DFT results

## reaction Hf(CH3O)(MeCp)2(CH3)* + H* → Hf(CH3O)(MeCp)(CH3)* + MeCpH* on Si-terminated HfSi(210) (axes b < c < a), MeCpH: 1-methylcyclopentadiene
optB88-vdW//rev-vdW-DF2 results
remark: this method puts whole depositions too far uphill
reaction energy for separately adsorbed reactants and products: -0.39 eV